Crystal, Space group, System, Functional, Remark, Result, lab value
orthorhombic Ag2Se, Cmcm, relaxed from Cmcm, SevenNet-0 (machine-learned potential), -, Voigt–Reuss–Hill shear modulus 6.93 GPa; isotropic Young's modulus in the Voigt–Reuss–Hill (VRH) scheme 18.94 GPa; Poisson's ratio νH in the Hill approximation 0.365; polycrystalline longitudinal elastic wave velocity vl 2.203 km/s; transverse elastic wave velocity in the polycrystal 1.015 km/s; Debye temperature derived from elastic moduli 117.7 K, Ag2Se (P212121): Debye temperature 141 K (298 K)
defect chalcopyrite CdIn2Se4, I-4, -, HSE06@PBE, -, computed VBM–CBM gap 1.72 eV, "band gap 1.3 eV (β, indirect, absorption edge)"
SrFeOTe, Cmcm, -, r2SCAN, doubtful: it includes the strain energy of another functional's geometry, ΔEf -1.34 eV atom⁻¹, -
tetragonal Al4CoNiPt2, I4mm, -, r2SCAN+rVV10, -, DOS within ~0.2 eV of EF 0.349 states/eV per atom; near-EF spin polarization 5.92 %; largest on-site spin moment 1.110 μB, -